Computed values

According to r2SCAN+D3(BJ), W2SSe3 in #25 has an energy relative to the Pmn21 order of 0.364 meV/atom.